crystal	symmetry	system	theory	remark	minimum stable charge q_min [e]
ordered Sc0.125Al0.875N	No. 8	Be incorporated on the Sc sublattice, ordered alloy	DD-RSH-CAM	a lower state may be missing; a further charge may be stable; this method missed its lab check	-1